Calculated properties

r2SCAN run on NbN in Fm3̄m, (111)[112̄] shear loading, all other σij = 0 (remark: in r2SCAN the structure is unstable, or nearly so, even before it's strained) finished: d_min(Nb–N) at peak stress (neighbor pairs of the unstrained lattice) = 2.16 Å, longest Nb-N distance at maximum stress among pairs that are neighbours in the undeformed lattice = 2.24 Å
PBE0-D3(BJ) run on gaseous Nb(NEtMe)5 finished: minimum Nb-N distance from the central atom to a ligand = 1.980 Å, d_max(Nb-N), center to ligand = 2.043 Å, IAO partial charge of the central Nb atom = 1.48 e, Q_Bader of the central Nb = 2.51 e